Computed values

1. ScZrTi2P2 [I4mm], arsenic-for-phosphorus substitution (AsP) (next to 4 Sc, 4 Ti and 1 Zr), 1-in-10 replacement: HSE06 substitution energy 0.4 eV
2. (100)-oriented LaAu2ZnGa surface [I-4m2], d_slab = 8.6 Å: r2SCAN density of states within about 0.2 eV of the Fermi level 0.652 states/eV per atom
3. Ti4CoSn [P4/mcc]: PET-OMat-S (machine-learned potential) formation energy -0.2 eV per atom
4. Ca2AuN [Cmcm], (110) surface, 3.4 Å film: r2SCAN+D4 (remark: doubtful: it includes the strain energy of another functional's geometry) surface energy 1.0 J/m²
5. (111)-oriented YbAl3 surface [Pm-3m], d_slab = 9.7 Å: r2SCAN mean distance to the nearest neighbour 2.856 Å, distance between the film's outermost nuclei 7.694 Å, shortest distance between two atoms 2.788 Å
6. HfTi4Al2C3 [R-3m], neutral aluminum-site vacancy (VAl), 40-atom host supercell, chemical potentials taken from the elemental phases: r2SCAN+SOC (remark: doubtful: it includes the strain energy of another functional's geometry) formation energy 2.9 eV
7. CaH2F4 [Fddd], (010) surface, 5.0 Å film: PBEsol electron affinity 1.7 eV
8. (11-20)-oriented IrCo4Ni2 surface [R3m], d_slab = 6.3 Å: r2SCAN surface energy 2.4 J/m²